Calculated properties

Q: What does DFT (PBEsol) give for the (010) TiSiGe surface (Fdd2, orthorhombic) (4.3 Å thick film)?
A: The work function is 4.23 eV.